- a 6-atom Ti cluster on Si(111), with one CH3 on each top Si atom, lowest form found, unreacted with the surface: DFT-PBEsol (remark: the same calculation in r2SCAN+rVV10 missed its lab check; an atom lies within the surface; may include a change of the surface itself; includes the cost of raising sunken adatoms to the surface; rests on an intact structure that is metastable against reacting with the surface) per-atom dissociation energy of the supported cluster into isolated adatoms 0.10 eV, reaction energy for cluster(N) → cluster(N−1) + isolated adatom, all adsorbed 0.80 eV
- reaction Mo(N(CH3)2)4* → Mo(CH3NCH2)(N(CH3)2)3* + H* on Si-terminated tetragonal MoSi2(112): harmonic transition-state theory on RPBE//rev-vdW-DF2 log10 k_b (s⁻¹ per site, unit coverages) at 300 °C -1.4, log10 of the reaction probability per incident gas molecule at 300 °C -19.5
- hcp Ru (P63/mmc): r²SCAN + SOC + Boltzmann transport ρ_a(295 K), phonon-limited 7.20 μΩ-cm, electron-phonon resistivity at 295 K along [001] 5.51 μΩ-cm, ρ_ph,avg at 295 K (average over directions) 6.53 μΩ-cm
- gaseous Ni(OH)(acac), name: (acetylacetonato)(hydroxo)nickel: PBE0-D3(BJ)//ωB97X-D3(BJ) (remark: not checked against measurements; the double hybrid and the other functionals disagree) EA_v 0.78 eV
- AlCl3 on the clean TiO2-terminated tetragonal SrTiO3(001) surface, associative (non-dissociative) adsorption at 0.83 nm⁻²: HSE06-D3//r²SCAN+rVV10 (remark: not checked against measurements; partly dissociated, with a bond stretched by over 18%; the real surface's reconstruction is left out) E_ads (vs. ½ Al2Cl6) -3.71 eV
- the reaction Zn(acac)* → Zn* + acac* on Ir(111), acac: acetylacetonate: optB88-vdW//rev-vdW-DF2 (remark: the same calculation in rev-vdW-DF2 missed its lab check) E_TS − E_IS, with the adsorbed reactant as initial state 0.61 eV
- the aqueous cleavage of the Si-O bond of Si(CH(CH3)2)(OH)2-OSiH3 (a cluster model of a low-k film or a silane's monolayer) by HF2⁻, 3 further explicit waters, etchant at 1 mol/L, associative path: ωB97M-V/SMD//B3LYP-D4 (remark: this method missed its lab check) Gibbs free energy of the reactant complex relative to the separated reactants at 25 °C 16.1 kJ mol⁻¹, relative Gibbs energy of TS1 (Si-F formation, 25 °C, separated reactants taken as zero) 62.4 kJ mol⁻¹, G_rel of the intermediate (adduct, 25 °C, separated reactants as reference) 50.6 kJ mol⁻¹, free energy of the second transition state (Si–O bond breaking and hydrogen transfer) with respect to the isolated reactants at 25 °C 52.9 kJ mol⁻¹, Gibbs energy ΔG of the post-reactive complex relative to the reactants at infinite separation (25 °C) 17.1 kJ mol⁻¹
- precursor complex in the gas-phase ligand metathesis of RhF6 with AlH3 giving RhHF5 and AlH2F, S = 3/2: ωB97X-D3(BJ) r(Al–F) for the bond made in the reaction 1.76 Å, Mayer bond order of the Al–F bond formed in the reaction 0.78
- bixbyite In2O3, Se_O center, charge state 0: DFT-r2SCAN Bader charge on a single O atom at 4.5 Å from the defect centre -1.28 e
- otherwise H-covered Ge(110), reaction Al(CH3)3(g) → Al(CH3)2* + CH3* (dissociative adsorption) at two bonded surface atoms (bare Ge and bare Ge), 1.36 nm² cell: RPBE//r²SCAN+rVV10 (remark: not checked against measurements) binding energy before reaction (negative if bound) 0.07 eV, reaction energy from separated reactants to product -0.75 eV
- vacant Si site near the interface between a SiO2 overlayer and Si0.75Ge0.25(001) constrained to the in-plane lattice of Si, 3.3 angstroms inside the Si0.75Ge0.25 from interface 2, at a site with 1 Ge and 3 Si bonds: DFT-HSE06 (remark: one site in one model) integrated spin density in charge state 0 0.00 μ_B, shortest Si···Si separation across the vacancy, charge state 0 2.61 Å
- gas-phase dissociative ionization e⁻ + AcOMe → CH3OC(O)CH2 + H⁺ + 2 e⁻, parent molecule: methyl acetate: B2GP-PLYP-D3(BJ)//ωB97X-D3(BJ) (remark: this method's mean absolute error is over its lab check's limit) thermochemical threshold E_th(0 K) 17.69 eV
- a-TiO2 with an OH site density of 4.1 sites/nm², reaction [C5H5N]H* + Hf(NMe2)4 → [C5H5N]Hf(NMe2)3* + HNMe2 (Hf(NMe2)4 = tetrakis(dimethylamido)hafnium) at a full inhibitor layer of pyridine (bound by pyridine + H* → C5H6N*; 1.4 per nm²), less one molecule per cell,, in-plane cell area 1.46 nm², pressure of the gas 10 Pa: transition-state theory on optB88-vdW//r²SCAN+rVV10 (remark: not checked against measurements; a higher saddle may lie on the way; from a constrained structure, not a true saddle; one patch of a glass that a learned potential made; with estimated vibrations) log10 of the rate constant from the adsorbed state in s⁻¹ at 250 °C 2.4
- amorphous oxide of In and Ga in the atomic ratio 3:1, O atom (bonded to 3 In at 2.13 to 2.24 Å), quenched structure 2, no defects: DFT-r2SCAN (remark: such values missed their lab check; a learned potential made the glass) ¹⁷O quadrupolar coupling constant C_Q 3.65 MHz, η (EFG) 0.76
- bare molybdenum(110) versus amorphous TiO2, OH coverage 4.1 nm⁻², initial uptake of MoO2Cl2 after the inhibitor pyridine (100 Pa; a full layer wherever it stays), at 10 Pa precursor: transition-state theory on r²SCAN+rVV10 (no better than guessing on published processes) (remark: this method missed its lab check on sticking probabilities; first steps on ideal surfaces, not a film's selectivity; one patch of a glass that a learned potential made; this approach missed its lab check on selectivity; uptake on Mo(110) is rough; uptake on TiO2 may be too high) log10 of the Mo(110)/TiO2 uptake rate ratio at 250 °C 0.0, log10 of the Mo(110)/TiO2 uptake rate ratio at 400 °C 0.0, log10 of the Mo(110)/TiO2 uptake rate ratio at 550 °C -0.2
- amorphous SiO2 with one OH group per six Si atoms (Si36O75H6 model), reaction Si-O + NH3 → Si-NH2 + H-O of one molecule with one Si-O bond, for one 1.62 Å Si–O bond selected for low product energy, attacked Si coordinated by 4 O, leaving O by 2 Si, Si–O–Si angle 152°: PBE0-D3(BJ) on r²SCAN+rVV10 geometries (remark: the glass is a bond-switching model) calculated E_g (Γ point, unreacted cell without the molecule) 8.32 eV, calculated E_g(Γ) of the cell in the reactant complex 7.52 eV, calculated band gap E_g at Γ for the transition structure 7.07 eV, calculated Γ-point band gap of the product supercell 7.79 eV
- 4H-SiC (P63mc), Y on Si's site, 4H polytype, quasi-cubic (k) Si site, charge -1, no free-carrier scattering, averaged over directions: PBEsol (partly with r²SCAN force constants) + T-matrix and Boltzmann transport (remark: the same calculation in r2SCAN missed its lab check on dopants that give free carriers; the defect's scattering is probably a little low; from a small supercell, whose images affect the defect strongly) lattice heat conductivity for 1 × 10¹⁷ defects per cubic centimetre at 300 K 419 W/mK, κ_lat(300 K) at a defect concentration of 1×10¹⁸ cm⁻³ 384 W/mK, κ_lat(300 K) at a defect concentration of 1×10¹⁹ cm⁻³ 291 W/mK, lattice thermal conductivity at 300 K for a defect concentration of 1 × 10²⁰ cm⁻³ 149 W/mK
- Sn solute at the Σ5(310)[001] STGB in bcc Mo, solute coverage of one atom per 0.78 nm²: DFT-PBEsol (remark: only its sign in r2SCAN was checked against measurements) effect of solute on work of separation, per solute atom, Rice-Wang (positive = cohesion-enhancing, negative = embrittling), ground-state solute site on either fracture surface -2.18 eV
- vacant O site near the interface of SiO2 on 4H-SiC (0001) and (000-1), 0.4 Å into the amorphous SiO2 from interface 2, the C face, (000-1), of 4H-SiC against SiO2, total charge +1, reaction: among the atoms of Si-H-C, a step that breaks C-H and forms C-Si and O-H: DFT-HSE06 (remark: one path at one site in one model; a more direct path may be much lower; the products have a lower arrangement; not checked against measurements) backward barrier 0.39 eV
- Al,Ta-codoped polar orthorhombic ZrO2 (Pca2₁) with 6.25% Al and 6.25% Ta on the cation sites, σ = 0, single SQS configuration, Zr28Al2Ta2O64: r²SCAN+rVV10 (remark: not checked against measurements) B_H 193 GPa, isotropic aggregate shear modulus, (G_V + G_R)/2 100 GPa
- isolated neutral Rb–I diatomic system, lowest-lying state found, unrestricted orbitals: scalar-relativistic r²SCAN S² expectation value at an internuclear distance of 1.3 Å 2.00, S² expectation value at an internuclear distance of 1.4 Å 2.00, S² expectation value at an internuclear distance of 1.5 Å 0.00, S² expectation value at an internuclear distance of 1.6 Å 0.00, S² expectation value at an internuclear distance of 1.8 Å 0.00, S² expectation value at an internuclear distance of 2 Å 0.00
- m-HfO2, Sn_Hf center, q = -2, defect density 1×10²⁰ cm⁻³, without phonon-carrier scattering, orientational average: PBEsol (partly with r²SCAN force constants) + T-matrix and Boltzmann transport (remark: the same calculation in r2SCAN missed its lab check on dopants that give free carriers; the defect's scattering is probably a little low; the host's anharmonic force constants fit less well than usual) κ_ph at T = 200 K 16.5 W/mK, κ_ph at T = 400 K 8.40 W/mK, κ_ph at T = 600 K 5.84 W/mK
- gas-phase reaction Nb(OMe)5 + H2O → Nb(OH)(OMe)4 + MeOH: transition-state theory on PBE0-D3(BJ) (remark: not checked against measurements; the saddle lies below the separated products; the reactants first form a complex; the barrier from the reactants' complex may be much higher) log10 of the pseudo-first-order rate constant in s⁻¹ at 100 Pa of co-reactant and 200 °C 3.4, log10 of the pseudo-first-order rate constant in s⁻¹ at 100 Pa of co-reactant and 300 °C 3.1, log10 of the pseudo-first-order rate constant in s⁻¹ at 100 Pa of co-reactant and 400 °C 2.9
- amorphous Ga2O3, O atom (of a hydroxyl; neighbours Ga at 1.78 Å (which has 4 O); H at 0.978 Å; 0.98 Å from the defect) at interstitial H (charge -1; as a hydroxyl; nearest metals Ga at 2.4 Å, Ga at 2.7 Å, Ga at 2.8 Å, Ga at 2.9 Å and Ga at 3.1 Å): DFT-r2SCAN (remark: not checked against measurements; a learned potential made the glass; metals trap two of the electrons, and in HSE06 such forms are almost never as stable as charge +1; without the cell's charged background, about 0.2 eV higher per unit of positive charge; with the core hole its sign may differ) initial-state contribution to the O 1s binding energy shift from the average over O atoms in the defect-free film -0.55 eV, change in the atom's initial-state O 1s binding energy on introducing the defect -0.68 eV